| crystal | space group | case | method | result |
|---|---|---|---|---|
| O$_{6}$SeY$_{2}$ | P2$_{1}$2$_{1}$2$_{1}$ | - | DFT (r2SCAN) | electronic part of the relative permittivity at the r²SCAN level 3.90 |
| α-Al2O3 | R-3c | (0001) surface | DFT (r2SCAN) | VBM depth below vacuum 6.63 eV |
| Al$_{2}$Zn | P$\bar{3}$m1 | - | DFT (r2SCAN) | calculated band-gap energy 0.00 eV |
| Ho$_{5}$Sb$_{2}$Tl$_{2}$ | Cmce | wavelength: 633, thickness: 10 | PBEsol, from the optical spectrum | free-carrier plasma frequency ω$_{p}$ 1.67 eV |